First-principles data

Mo(NH3)F4/β-Mo2N(001) (mixed Mo/N termination) by rev-vdW-DF2 => shortest bond from adsorbate Mo to surface Mo 2.76 Å, shortest bond from adsorbate F to surface Mo 2.12 Å, longest Mo-F bond length within the adsorbate 2.06 Å, Mo-N bond length within the adsorbate 2.26 Å, N-H bond length within the adsorbate 1.02 Å
MoH2(cyclo[CCHCHCHCH])Cp adsorbed on Mo(321) by rev-vdW-DF2 (remark: some starts fell apart, so it may be short-lived) => shortest bond from adsorbate Mo to surface Mo 2.60 Å, shortest bond from adsorbate C to surface Mo 2.22 Å, shortest bond from adsorbate H to surface Mo 1.89 Å, C-H bond length within the adsorbate 1.14 Å, longest Mo-C bond length within the adsorbate 2.46 Å, longest C-C bond length within the adsorbate 1.54 Å